r2SCAN+rVV10 predicts that CoCp2 adsorbed on bare β-Si3N4(0001) (coverage 0.67 per nm², intact) (remark: partly dissociated, with a bond stretched by over 18%; the surface is metastable, as it has a lower form) has a largest C-H bond length change, adsorbed minus free molecule of 0.020 Å.